Calculated properties

RPA@r2SCAN gives rhombohedral TaMgN<sub>2</sub> (space group R-3m) (remark: doubtful: it includes the strain energy of another functional's geometry) a formation energy from the elements of -1.18 eV/atom. mBJ gives monoclinic Pd<sub>4</sub>Y<sub>3</sub>LaO<sub>10</sub> (space group Pm) a computed band-gap energy of 1.71 eV. PET-OMAD-S (machine-learned potential) predicts that BaPtTe (space group P63/mmc) has a cell volume per atom of 28.2 Å3/atom. r2SCAN+D3(BJ) gives triclinic HgCd<sub>5</sub>S<sub>6</sub> (space group P1) (remark: doubtful) an enthalpy of mixing ΔH<sub>mix</sub> from the P3221 end members HgS and CdS of 25.68 meV per atom. HSE12s predicts that tetragonal ordered AlP<sub>0.5</sub>As<sub>0.5</sub> (space group P-4m2) has a computed band-gap energy of 1.89 eV. r2SCAN meta-GGA gives tetragonal AlCuOs (space group P4/nmm) a theoretical density of 11.84 g/cm3, a mean nearest-neighbor separation of 2.551 Å, a lattice constant a of 2.807 Å, a unit-cell parameter c of 9.996 Å and a mean distance d<sub>avg</sub> of the 14 nearest atoms from the Os site of 2.811 Å. r2SCAN meta-GGA predicts that monoclinic BiHgOSe (space group C2) has a min. optical phonon freq. at Γ (imag. as negative) of 15.43 cm^-1, an average ε<sub>∞</sub> of 9.865 and a directionally averaged long-wavelength refractive index of 3.141. HSE06 hybrid DFT predicts that PtPdCuSn (space group I-4m2) has a min. optical phonon freq. at Γ (imag. as negative) of 77.31 cm^-1. mBEEF gives tetragonal HfTiPb<sub>2</sub>O<sub>6</sub> (space group P4mm) (remark: doubtful: it relaxed to a cell whose proportions differ from the given one's by over 8%) a cell volume per atom of 14.1 Å3/atom. SevenNet-0 (machine-learned potential) gives tetragonal Ru<sub>3</sub>Nb<sub>2</sub>La (space group P4/mmm) a cell volume per atom of 18.0 Å3/atom. PBEsol+D3(BJ) predicts that trigonal LuZnRbBr<sub>6</sub> (space group P312) has a computed E<sub>g</sub>^dir of 3.347 eV. r2SCAN+rVV10 gives ReTe2 (space group P-6m2) a formation energy from the elements of 0.19 eV/atom.